Computed values

compound & space group & case & theory & result \\
\hline
MnN & I4/mmm & +2% biaxial strain in the (001) plane, other dimensions held & PBEsol+DMFT & max. long-lived d moment (PM state) 3.582 μ_B; max. instantaneous d moment 3.780 μ_B \\
trigonal Mn2Ga3 & P-3m1, trigonal & -3.6% (0001) biaxial strain, out-of-plane dimension fixed & PBEsol+DMFT & max. long-lived d moment (PM state) 1.515 μ_B; max. instantaneous d moment 2.391 μ_B; quasiparticle mass enhancement factor m*/m_b 3.225 \\
tetragonal Hf5Fe4Ga & P4/mmm, tetragonal & - & PBEsol+DMFT & max. long-lived d moment (PM state) 0.485 μ_B; max. instantaneous d moment 1.719 μ_B; quasiparticle mass enhancement factor m*/m_b 1.567 \\
orthorhombic Ti3Co5 & Cmmm, orthorhombic & [001] axis strained uniaxially by +1% & PBEsol+DMFT & max. long-lived d moment (PM state) 0.350 μ_B; max. instantaneous d moment 1.615 μ_B; quasiparticle mass enhancement factor m*/m_b 1.526 \\
MgPtNiIn & F-43m & at 8 GPa & PBEsol+DMFT & max. long-lived d moment (PM state) 0.108 μ_B; max. instantaneous d moment 0.911 μ_B; quasiparticle mass enhancement factor m*/m_b 1.243 \\
triclinic Mo2VTe4 & P-1, triclinic & cell parameters taken from Ti2VTe4 & PBEsol+DMFT & max. long-lived d moment (PM state) 2.641 μ_B; max. instantaneous d moment 2.965 μ_B \\
hexagonal PtNi7 & P-6m2, hexagonal & under biaxial strain of +2.4% in the (0001) plane & PBEsol+DMFT & max. long-lived d moment (PM state) 0.462 μ_B; max. instantaneous d moment 1.053 μ_B; quasiparticle mass enhancement factor m*/m_b 2.372 \\
ilmenite-type LiNbO3 & - & - & PBEsol+DMFT & max. long-lived d moment (PM state) 0.000 μ_B; max. instantaneous d moment 1.366 μ_B \\
tetragonal Fe3Ni4Si & I4/mmm, tetragonal & - & PBEsol+DMFT & max. long-lived d moment (PM state) 2.085 μ_B; max. instantaneous d moment 2.502 μ_B \\
hexagonal Cr3Cu & P6_3/mmc, hexagonal & - & PBEsol+DMFT & max. long-lived d moment (PM state) 0.268 μ_B; max. instantaneous d moment 2.007 μ_B; quasiparticle mass enhancement factor m*/m_b 1.309 \\
ThMn12-type LaFe12 & - & - & PBEsol+DMFT & max. long-lived d moment (PM state) 1.889 μ_B; max. instantaneous d moment 2.454 μ_B; quasiparticle mass enhancement factor m*/m_b 4.081 \\
L12 TiCo3 & - & uniaxial [111] strain of +1.5%, laterally clamped & PBEsol+DMFT & max. long-lived d moment (PM state) 0.339 μ_B; max. instantaneous d moment 1.615 μ_B; quasiparticle mass enhancement factor m*/m_b 1.642 \\
tetragonal BaFeMnP2 & I-4m2, tetragonal & - & PBEsol+DMFT & max. long-lived d moment (PM state) 0.911 μ_B; max. instantaneous d moment 2.119 μ_B; quasiparticle mass enhancement factor m*/m_b 1.789 \\
monoclinic FePTe4 & C2/m, monoclinic & - & PBEsol+DMFT & max. long-lived d moment (PM state) 0.718 μ_B; max. instantaneous d moment 1.805 μ_B; quasiparticle mass enhancement factor m*/m_b 1.594 \\
RuP & Pnma & - & PBEsol+DMFT & max. long-lived d moment (PM state) 0.150 μ_B; max. instantaneous d moment 1.452 μ_B; quasiparticle mass enhancement factor m*/m_b 1.232 \\
cubic VCrMnGe & F-43m, cubic & [110] axis strained uniaxially by -2.4% & PBEsol+DMFT & max. long-lived d moment (PM state) 0.699 μ_B; max. instantaneous d moment 2.069 μ_B; quasiparticle mass enhancement factor m*/m_b 1.692 \\
Co2FeSi & Fm-3m & +5.4% shear strain between [001] and [110] & PBEsol+DMFT & max. long-lived d moment (PM state) 2.469 μ_B; max. instantaneous d moment 2.687 μ_B \\
Zr6FeZn5 & Immm & - & PBEsol+DMFT & max. long-lived d moment (PM state) 0.544 μ_B; max. instantaneous d moment 1.803 μ_B; quasiparticle mass enhancement factor m*/m_b 1.196 \\
ZrTiIr6 & Fm-3m & +1.6% uniaxial strain along [001] & PBEsol+DMFT & max. long-lived d moment (PM state) 0.030 μ_B; max. instantaneous d moment 1.562 μ_B; quasiparticle mass enhancement factor m*/m_b 1.009 \\
monoclinic Zr4HfVN6 & C2/m, monoclinic & - & PBEsol+DMFT & max. long-lived d moment (PM state) 0.540 μ_B; max. instantaneous d moment 1.827 μ_B; quasiparticle mass enhancement factor m*/m_b 1.285 \\
orthorhombic SrRh2SiGe & Fmm2, orthorhombic & Fmm2 ordering & PBEsol+DMFT & max. long-lived d moment (PM state) 0.026 μ_B; max. instantaneous d moment 1.152 μ_B; quasiparticle mass enhancement factor m*/m_b 1.045 \\
VAlO3 & P63/mmc & - & PBEsol+DMFT & max. long-lived d moment (PM state) 1.958 μ_B; max. instantaneous d moment 2.138 μ_B \\
rhombohedral LiCrSe2 & R-3m, rhombohedral & - & PBEsol+DMFT & max. long-lived d moment (PM state) 3.222 μ_B; max. instantaneous d moment 3.416 μ_B \\
cubic Y2Ni2O7 & Fd-3m, cubic & - & PBEsol+DMFT & max. long-lived d moment (PM state) 0.038 μ_B; max. instantaneous d moment 1.206 μ_B \\